{"compound": "La₂Ru₂Al", "space_group": "Immm, no. 71", "method": "r²SCAN", "interband ε2 (3 eV)": 20, "interband ε2 (5 eV)": 6.5}
{"compound": "CoAuAl₂", "space_group": "P4/mmm, no. 123", "method": "r²SCAN", "elastic constant (C11) [GPa]": 224, "elastic constant (C12) [GPa]": 129, "elastic constant (C13) [GPa]": 127, "elastic constant (C33) [GPa]": 237, "elastic constant (C44) [GPa]": 91.7, "elastic constant (C66) [GPa]": 95.4}
{"compound": "Cs4La3CeS8", "space_group": "R-3m", "method": "r²SCAN+rVV10", "energy above hull [meV/atom]": 2, "cohesive energy [eV/atom]": 4.97, "density [g/cm³]": 4.35}
{"compound": "Ba₄ZrV₃O₁₂", "space_group": "C2, no. 5", "method": "r²SCAN+U", "bulk over shear modulus": 2.03, "longitudinal sound speed [km/s]": 5.84, "transverse sound speed [km/s]": 3.18, "mean sound speed [km/s]": 3.55, "Debye temperature [K]": 441, "minimum lattice thermal conductivity [W/(m K)]": 1.2}
{"compound": "La2Pd4Ga3Bi", "space_group": "P-4m2", "method": "r²SCAN", "mean Bader basin volume (La) [Å³]": 22.6, "mean Bader basin volume (Pd) [Å³]": 22.1, "mean Bader basin volume (Ga) [Å³]": 16.7, "mean Bader basin volume (Bi) [Å³]": 25.2}
{"compound": "Li₂CaPbCl₆", "space_group": "R3, no. 146", "method": "r²SCAN", "volume [Å³ per atom]": 24.1}
{"compound": "RbCuCl₃", "space_group": "C2/c, no. 15", "method": "r²SCAN+rVV10", "gap slope with pressure [meV/GPa]": -107, "calculated gap slope with log volume [eV]": 2.05, "calculated least direct gap slope with log volume [eV]": 1.90, "log moment slope with log volume": 0.19, "hydrostatic bulk modulus [GPa]": 19.2}
{"compound": "KTl(SeH)₂", "space_group": "I4/m, no. 87", "method": "r²SCAN", "hole mass (in the ab plane) [m_e]": 0.72, "hole mass (along c) [m_e]": 1.3}
{"compound": "C16H22Ce2O14P4", "space_group": "P-1", "method": "r²SCAN+rVV10", "elastic constant (C44) [GPa]": 23.0, "elastic constant (C55) [GPa]": 11.4, "elastic constant (C66) [GPa]": 11.6, "elastic constant (C14) [GPa]": 4.0, "elastic constant (C15) [GPa]": -3.4, "elastic constant (C16) [GPa]": 0.1}
{"compound": "AgHfTeO6", "space_group": "C2/c", "method": "r²SCAN", "electron density of states mass [m_e]": 3.8, "effective density of conduction states at 300 K [per cm³]": 1.8e+20, "distance to the next conduction band of its spin [eV]": 0.04, "hole mass [m_e]": 2.8, "hole density of states mass [m_e]": 4.0, "effective density of valence states at 300 K [per cm³]": 2e+20}
{"compound": "Hf₂PN", "space_group": "P6₃/mmc, no. 194", "method": "r²SCAN", "states at the Fermi level per eV per atom of its element (Hf 5d)": 0.20, "states at the Fermi level per eV per atom of its element (P 3p)": 0.025, "states at the Fermi level per eV per atom of its element (N 2p)": 0.027}
{"compound": "Na3SnSiO4(BO3)", "space_group": "P21/m", "method": "r²SCAN + SOC", "valence spin splitting [meV]": 0.00, "valence spin splitting coefficient α [eV Å]": 0.00, "conduction spin splitting [meV]": 0.00, "conduction spin splitting coefficient α [eV Å]": 0.00}
{"compound": "C₁₀H₈MnO₆", "space_group": "C2/c, no. 15", "method": "r²SCAN+rVV10", "energy above hull [meV/atom]": 239, "cohesive energy [eV/atom]": 5.19, "density [g/cm³]": 1.84}
{"compound": "C7H7NO4", "space_group": "Pna21", "method": "r²SCAN+rVV10", "distance to the next valence band [eV]": 0.00}
{"compound": "Sc₆RuP₂", "space_group": "P6̄2m, no. 189", "method": "r²SCAN", "formation energy [eV per atom]": -0.91}
{"compound": "BiInTe", "space_group": "Pnma, no. 62", "method": "r²SCAN+rVV10", "mean Bader charge (Bi) [e]": 0.01, "mean Bader charge (In) [e]": 0.64, "mean Bader charge (Te) [e]": -0.65}
{"compound": "La2NiRh", "space_group": "P21/m", "method": "r²SCAN", "mean Bader basin volume (La) [Å³]": 23.1, "mean Bader basin volume (Ni) [Å³]": 20.9, "mean Bader basin volume (Rh) [Å³]": 25.6}
{"compound": "RhCu₆Au", "space_group": "P4/mmm, no. 123", "method": "r²SCAN", "permittivity at 633 nm (ε1)": -11, "permittivity at 633 nm (ε2)": 20}
{"compound": "Ba₂Mg₅In₅", "space_group": "Pmmm, no. 47", "method": "r²SCAN", "absorption of a small sphere in water (400 to 700 nm) [μm²/μm³]": 15, "absorption of a small sphere in water (700 to 1350 nm) [μm²/μm³]": 4.7}
{"compound": "LaMgRhIn₃", "space_group": "Pmma, no. 51", "method": "r²SCAN", "calculated band gap [eV]": 0.00}
{"compound": "Fe₅Ga₂B₂", "space_group": "Cmce, no. 64", "method": "r²SCAN", "field gradient Vzz (Ga) [×10²¹ V/m²]": 6.09, "field gradient's asymmetry (Ga)": 0.49, "quadrupole coupling size (Ga) [MHz]": 25.2, "highest NQR line (Ga) [MHz]": 13.1, "field gradient Vzz (B) [×10²¹ V/m²]": -0.03}
{"compound": "La₃AlGe", "space_group": "C2/m, no. 12", "method": "r²SCAN", "quadrupole coupling size (Ge) [MHz]": 12.8, "highest NQR line (Ge) [MHz]": 2.12}
{"compound": "TlCoUSe3", "space_group": "Cmcm", "method": "HSE06", "calculated least direct gap [eV]": 1.71}
{"compound": "Cs₂NaMnBr₆", "space_group": "P3̄m1, no. 164", "method": "r²SCAN+U+rVV10", "volume [Å³ per atom]": 32.3}